{"formula": "orthorhombic Lu₄FeCo₃C₄", "sg": "Pmmm, #47", "xc": "PBEsol", "largest atom-resolved magnetic moment [μB]": 1.30, "magnetic polarization J [T]": 0.00, "abs((N_↑ − N_↓)/(N_↑ + N_↓)) at EF [%]": 0.00, "energy of the lowest non-ferromagnetic order relative to the ferromagnetic state [meV per magnetic atom]": -4}
{"formula": "monoclinic Ba₂Sm₂MnFe₂ScO₁₁", "sg": "P2₁, #4", "xc": "HSE06", "remark": "4f levels left out", "calculated band gap Eg [eV]": 2.77}